DFT results

Compound; Symmetry; System; Method; Remark; Result
amorphous In-Ga-Zn-O (In:Ga:Zn = 1:2:1); -; In atom (bonded to 5 O at 2.15 to 2.22 Å), defect-free quenched configuration #7; LAK on r²SCAN geometries; "such values missed their lab check, which had only other elements; a learned potential made the glass"; nuclear quadrupole interaction constant C_Q(¹¹⁵In) -158 MHz
a-GaZnO (Ga:Zn = 1:2); -; "O atom (bonded to 1 Ga and 2 Zn; 3.56 Å from the defect) at an O vacancy holding two H (charge +2; as one H on metal and a hydroxyl; the missing O was bonded to 1 Ga and 3 Zn; nearest metals Zn at 1.7 Å, Zn at 2.0 Å, Zn at 2.9 Å, Ga at 3.0 Å and Zn at 3.1 Å)"; LAK on r²SCAN geometries; "such values missed their lab check; a learned potential made the glass; includes a lasting rearrangement of the glass"; ¹⁷O NMR quadrupolar coupling parameter C_Q 3.47 MHz
Ni(CH2CHCH2)Cp adsorbed on Ni-terminated δ-Ni2Si(100) (axes b < a < c) precovered with 2.9 N(CH3)2 per nm²; -; 1.05 nm² cell; rev-vdW-DF2; -; "q_ads (Bader) -0.61 e; change in work function due to adsorption 0.05 eV; highest adsorbate normal-mode frequency (harmonic approximation) 3161 cm^-1"
4H-SiC; P63mc, hexagonal; C_Si-F_C pair, 4H polytype, charge +2, spin 1/2, on the hexagonal site of Si and the quasi-cubic site of C, about Cs symmetry, nucleus: F with 2 Si at 1.89 Å, part of the defect, 2.7 Å from the atom with the most spin; PBEsol on HSE06 geometries; -; atomic spin population (Voronoi partitioning) 0.034 electrons
rutile SnO2; P42/mnm, tetragonal; Al_Sn-F_O pair, charge +1, spin 1/2, about Cs symmetry, nucleus: Al with 5 O at 1.85 to 2.04 Å, part of the defect, 2.04 Å from the atom with the most spin; HSE06; -; "quadrupole coupling constant C_Q(²⁷Al) 8.04 MHz; η 0.23; atomic spin population (Voronoi partitioning) -0.009 electrons; s-orbital spin population in the atom's PAW sphere -0.002 electrons; integrated p spin density inside the atomic PAW sphere -0.004 electrons; atomic d spin population ρ_d (PAW sphere) -0.002 electrons"
amorphous In-Ga-Zn oxide (In:Ga:Zn = 4:1:1); -; "O atom (neighbours Ga at 1.90 Å (which has 4 O), In at 2.23 Å (5 O), In at 2.26 Å (6 O), In at 2.28 Å (6 O); 3.59 Å from the defect) at an O vacancy with one H 4.2 Å away (charge -1; as H on metal; the missing O was bonded to 1 In and 2 Ga; the metals nearest to the vacant site are Zn at 1.7 Å, In at 1.8 Å, In at 2.3 Å, In at 2.4 Å and Ga at 3.5 Å)"; HSE06 on r²SCAN geometries; "such values missed their lab check; a learned potential made the glass; metals trap two of the electrons, and in HSE06 such forms are almost never as stable as charge +1"; "¹⁷O NMR quadrupolar coupling parameter C_Q 2.21 MHz; quadrupole asymmetry parameter η 0.17"
InN; P63mc; wurtzite structure, in tension along [2-1-10], other stresses relaxed; r²SCAN; -; "smallest indium–nitrogen separation at maximum stress between atoms that were neighbours at zero strain 2.18 Å; maximum In–N bond length at peak stress (bonds as defined in the unstrained crystal) 2.27 Å"
Ti_Al at the Al3Sc(111)//Ru(0001) CSL interface; -; lowest-energy site, 1 solute per 0.87 nm², 3:13 coincidence of surface cells, 16.1° rotation, Ru strained 2.7% and 2.7%; r²SCAN; an idealized interface, with no sites tried inside the Ru; "minimum Ti-Ru distance from the solute 2.27 Å; minimum Ti-Al distance from the solute 2.70 Å; minimum Ti-Sc distance from the solute 2.97 Å; Bader charge of the Ti solute 1.02 e; Hirshfeld-projected local moment on the Ti impurity atom 0.00 μ_B; V_Voronoi of the Ti solute 16.3 Å^3"